{"compound": "titanium chromium carbide (TiCrC2)", "space_group": "R-3m", "system": "-1.6% equibiaxial strain in (11-20)", "method": "PBEsol", "DOS within ~0.2 eV of EF [states/eV per atom]": 0.490, "average Fermi velocity [10⁵ m/s]": 2.886, "E(ε) − E(0) [meV/atom]": 9.898, "mean in-plane stress (negative in compression) [GPa]": -11.00}
{"compound": "cobalt indium germanide (Co4InGe)", "space_group": "P-6m2", "method": "BLYP", "DOS within ~0.2 eV of EF [states/eV per atom]": 1.752, "spin polarisation near the Fermi level [%]": -65.28, "highest spin moment of any atom [μB]": 1.301}